[ωB97X-D3(BJ)] gaseous NbF3Cl2⁺, doublet, cation of: dichlorotrifluoroniobium: Hirshfeld spin population ρ_spin of each F = 0.00, minimum Cl atomic spin population (Hirshfeld) = 0.48, highest Hirshfeld spin population among the chlorine atoms = 0.52
[PBE0-D3(BJ)//ωB97X-D3(BJ)] appearance of H⁺ from gaseous W(O)H2 under electron impact (co-products: W(O)H + 2 e⁻) (remark: not checked against measurements): thermodynamic energy threshold E_thr at 0 K = 16.85 eV